Crystal  Space group  System  Theory  Result
MgSrF2  R-3m  -  r2SCAN meta-GGA  average DOS within approximately ±0.2 eV of the Fermi level 0.273 states/eV per atom; mean Fermi speed 5.518 10⁵ m/s
InGeSb  P63mc  keeping the InSnSb lattice  rSCAN  average DOS within approximately ±0.2 eV of the Fermi level 0.343 states/eV per atom
Ti2InAl  P4/mmm  -  GGA-PBEsol  average DOS within approximately ±0.2 eV of the Fermi level 0.845 states/eV per atom; mean Fermi speed 3.067 10⁵ m/s; Hill-averaged shear modulus GH 66.17 GPa; Young's modulus (Voigt–Reuss–Hill average) 166.4 GPa; elastic stiffness coefficient c11 213.3 GPa; elastic stiffness coefficient c12 57.94 GPa
TiTa2W5  I4/mmm  -  DFT-LDA  average DOS within approximately ±0.2 eV of the Fermi level 0.809 states/eV per atom